With DFT (r2SCAN), we obtain for RhCu5Au6 intermetallic [Immm] a cell volume per atom of 14.7 Å³/atom.
Calculations on Sr4RhGa3 intermetallic [Pmm2] with DFT (r2SCAN) yield a cell volume per atom of 29.8 Å³/atom.
With r²SCAN+rVV10, we obtain for H2SI2 [P21/c] a cell volume per atom of 26.2 Å³/atom.
Calculations on AcRhPO [P4/nmm] with DFT (r2SCAN) yield a cell volume per atom of 18.7 Å³/atom.